Computed values

HSE06 with spin-orbit coupling run on AgInSnSe4 (No. 82) finished: calculated bandgap = 1.44 eV [experiment: AgInSnSe4 (tetragonal): band gap = 0.94 eV]
hybrid DFT (HSE06) run on Cs2TcF6 (No. 164) finished: calculated bandgap = 4.49 eV
TASK run on CdZn2Te3 (No. 9) finished: calculated bandgap = 2.34 eV
hybrid DFT (HSE06) run on Ho3ONSe2 (No. 12) (remark: 4f levels left out) finished: calculated bandgap = 2.95 eV
DFT (r2SCAN) run on ZnIn2SnP4 (No. 121) finished: calculated bandgap = 1.08 eV
hybrid DFT (HSE06) run on CsCu3TiSe4 (P21/m) finished: calculated bandgap = 2.12 eV
hybrid DFT (HSE06) run on KCuZnTe2 (No. 119) finished: calculated bandgap = 1.80 eV
hybrid DFT (HSE06) run on TlGaSe3 (No. 14) finished: calculated bandgap = 2.23 eV
hybrid DFT (HSE06) run on rutile MnF2 (P42/mnm) finished: calculated bandgap = 4.83 eV [experiment: band gap = 9.0 eV (rutile)]
r2SCAN+rVV10 run on MnTa4S8 (P63/mmc) finished: calculated bandgap = 0.00 eV [experiment: band gap = 0 eV (metallic, no gap)]
hybrid DFT (HSE06) run on K2PtC2 (P-3m1) finished: calculated bandgap = 1.62 eV
PBE0 run on orthorhombic perovskite SrZrO3 (No. 62) finished: calculated bandgap = 6.09 eV